Computed values

r²SCAN on r²SCAN+rVV10 geometries predicts that intact adsorbed pyrrole on amorphous SiO2 surface with OH at an areal density of 4.1 nm⁻² (adsorbed at a surface density of 0.69 × 10¹⁴ per cm²) (remark: one small patch, and a learned potential made the glass; the surface is metastable, as it has a lower form) has a shift of the vacuum level by the adsorbate (relative to the adsorbate-free surface) of 0.17 eV.